Compound  Space group  Case  Functional  Result
MgTe₂Y₂  P4/nmm, no. 129  wavelength: 633, thickness: 10  PBEsol  minimum ħω_p over polarizations 1.20 eV; reflectance R at λ = 633 nm 49 %; quasi-static Q_LSPR (−ε1/ε2) at 633 nm 0.01; L* colour parameter 72; redness (a*) -2; yellowness (b*) 12
Li2GeMoO6  R3  -  r2SCAN  volume 10 Å3/atom